Hf$_{8}$O$_{13}$ (R-3) by LDA (remark: doubtful) => orientationally averaged effective hole mass (harmonic average) 0.686 m₀
PbSi3C4 (P3m1) by LDA => orientationally averaged effective hole mass (harmonic average) 0.597 m₀, Hill shear modulus 150.2 GPa, isotropic Young's modulus in the Voigt–Reuss–Hill (VRH) scheme 357.1 GPa, elastic constant C$_{11}$ 410.6 GPa, elastic constant C$_{12}$ 99.83 GPa
Al$_{2}$Cu$_{2}$SSe$_{3}$ (C2) by LDA => orientationally averaged effective hole mass (harmonic average) 0.377 m₀
SnZn$_{2}$GeO$_{6}$ (R3) by PBEsol => orientationally averaged effective hole mass (harmonic average) 2.706 m₀